formula; space group; method; average vacancy-set energy [eV]
tetragonal Co₄GeMn₃; I4/mmm, No. 139; DFT-r2SCAN; 1.74
tetragonal Co₂GaZr₂; P4/mbm, No. 127; DFT-r2SCAN; 1.23
tetragonal Bi₂CaLa₂; I4/mmm, No. 139; DFT-r2SCAN; 0.92
orthorhombic GeRh₅Ta₂; Pbam, No. 55; DFT-r2SCAN; 0.61
monoclinic Au₁₁Mn₃; C2/m, No. 12; DFT-r2SCAN; 0.67
orthorhombic Mn₃Ni₅; Cmmm, No. 65; DFT-r2SCAN; 1.77
hexagonal Ir₃Zr₅; P6₁22, No. 178; DFT-r2SCAN; 1.97
tetragonal Dy₂MgSi₂; P4/mbm, No. 127; DFT-r2SCAN; 2.23
Heusler Co2TiAl; Fm-3m; DFT-r2SCAN; 1.99
orthorhombic Ag₃AuIn; Pnma, No. 62; DFT-r2SCAN; 0.44
triclinic Co₂Ni₁₃; P1̄, No. 2; DFT-r2SCAN; 1.54
Ta2Au; P42/mnm; DFT-r2SCAN; 2.11
tetragonal Ge₃Ni₂Y; I4/mmm, No. 139; DFT-r2SCAN; 1.28
Mn3Ru13; Amm2; DFT-r2SCAN; 2.32
Y3Co2Al9; Immm; DFT-r2SCAN; 1.62
Fe3Al2Ge; P63/mmc; DFT-r2SCAN; 1.41
hexagonal Co₃Ni; P6₃/mmc, No. 194; DFT-r2SCAN; 2.01
hexagonal CoGaU; P6̄2m, No. 189; DFT-r2SCAN; 1.98
trigonal Co₃Fe₂Si; P3̄m1, No. 164; DFT-r2SCAN; 1.16
tetragonal GaNi₆Si; P4/mmm, No. 123; DFT-r2SCAN; 1.58
tetragonal IrLa₄; I4₁/amd, No. 141; DFT-PBEsol; 1.61
CsCl-type AlGd; Pm3̄m, No. 221; DFT-r2SCAN; 0.97
orthorhombic PdPt₂Ta; Pmmn, No. 59; DFT (LDA); 2.05
rhombohedral Cr₇Zr₆; R3̄m, No. 166; DFT-PBEsol; 2.86
monoclinic CoNi₃Si₄; Pm, No. 6; DFT-PBEsol; 1.81
monoclinic Fe₅Ni₂Sb₁₆Zn; P2/m, No. 10; DFT-r2SCAN; 1.11
MnRhGe; Ima2; DFT-r2SCAN; 1.07
tetragonal Fe₅Ni₃; P4/mmm, No. 123; DFT-r2SCAN; 1.86
tetragonal Co₄TaTi₅; P4/mmm, No. 123; DFT-r2SCAN; 2.05
AuSb2; Pa-3; DFT-r2SCAN; 1.01
CaPd2Al3; P6/mmm; DFT-r2SCAN; 1.40
rhombohedral Co₂Ni₁₅Tb₂; R3̄m, No. 166; DFT-r2SCAN; 1.49